Calculated properties

Crystal	Case	Functional	Remark	Result
S-site-doped 2H-WS2 (P63/mmc) with an atomic ratio C/(S + C) of 2.08% (7.7×10²⁰ cm⁻³)	neutral dopants periodically arranged in the layered bulk, cell fixed to the undoped r2SCAN+rVV10 one, spin-orbit interaction omitted	LAK on r2SCAN+rVV10 geometries	not checked against measurements	shift on doping of the lowest level into which the conduction band edge splits 0.029 eV; spectral weight of the lowest level into which the conduction band edge splits 59 %; shift on doping of the second-lowest level into which the conduction band edge splits 0.089 eV; spectral weight of the second-lowest level into which the conduction band edge splits 22 %; shift on doping of the third-lowest level into which the conduction band edge splits 0.294 eV; spectral weight of the third-lowest level into which the conduction band edge splits 9 %
1.3×10²¹ cm⁻³ Se-doped SiC (polytype 4H, P63mc, C-site dopant fraction 2.78%)	neutral dopants in a periodic supercell, hexagonal site with 4 Si neighbours, lattice fixed at the undoped host's r2SCAN values, site symmetry m, without spin-orbit coupling	HSE06 on r2SCAN geometries	not checked against measurements; another form is close in energy, and other methods may prefer it; the conduction band edge is ill-defined	shift on doping of the lowest level into which the conduction band edge splits -0.972 eV; spectral weight of the lowest level into which the conduction band edge splits 28 %; shift on doping of the second-lowest level into which the conduction band edge splits -0.074 eV; spectral weight of the second-lowest level into which the conduction band edge splits 49 %; shift on doping of the third-lowest level into which the conduction band edge splits 0.420 eV; spectral weight of the third-lowest level into which the conduction band edge splits 17 %
diamond:Te (Fd-3m host, 3.12% Te occupancy of the C sites, 5.5×10²¹ dopants per cm³)	neutral impurities periodically arranged on sites of 3m symmetry, undoped crystal's r2SCAN cell dimensions, no spin-orbit interaction	HSE06 on r2SCAN geometries	not checked against measurements; another form is close in energy, and other methods may prefer it; the conduction band edge is ill-defined	shift on doping of the lowest level into which the conduction band edge splits -1.217 eV; spectral weight of the lowest level into which the conduction band edge splits 54 %; shift on doping of the second-lowest level into which the conduction band edge splits 0.008 eV; spectral weight of the second-lowest level into which the conduction band edge splits 34 %
AlSb (F-43m) with C on 6.25% of the Sb sites (1.1×10²¹ cm⁻³)	periodic array of neutral dopants, at the undoped r2SCAN+rVV10 lattice, no spin-orbit coupling	TASK on r2SCAN geometries	not checked against measurements	shift on doping of the lowest level into which the conduction band edge splits -0.053 eV; spectral weight of the lowest level into which the conduction band edge splits 80 %; shift on doping of the second-lowest level into which the conduction band edge splits 0.490 eV; spectral weight of the second-lowest level into which the conduction band edge splits 9 %
3C-SiC (F-43m) with Ti on 3.12% of the C sites (1.5×10²¹ cm⁻³)	periodic array of neutral dopants, at the undoped r2SCAN lattice, site symmetry 3m, no spin-orbit coupling	HSE06 on r2SCAN geometries	not checked against measurements; the conduction band edge is ill-defined	shift on doping of the lowest level into which the conduction band edge splits -1.154 eV; spectral weight of the lowest level into which the conduction band edge splits 7 %; shift on doping of the second-lowest level into which the conduction band edge splits -0.796 eV; spectral weight of the second-lowest level into which the conduction band edge splits 18 %; shift on doping of the third-lowest level into which the conduction band edge splits 0.171 eV; spectral weight of the third-lowest level into which the conduction band edge splits 56 %
Te-doped In2O3 (Ia-3, 9.5×10²⁰ cm⁻³, 3.12% of In sites substituted)	neutral dopants periodically arranged on sites of symmetry 3 with 6-fold oxygen coordination, undoped lattice constants from r2SCAN, SOC omitted	TASK on r2SCAN geometries	not checked against measurements; another form is close in energy, and other methods may prefer it	shift on doping of the lowest level into which the conduction band edge splits -1.732 eV; spectral weight of the lowest level into which the conduction band edge splits 19 %; shift on doping of the second-lowest level into which the conduction band edge splits 0.225 eV; spectral weight of the second-lowest level into which the conduction band edge splits 78 %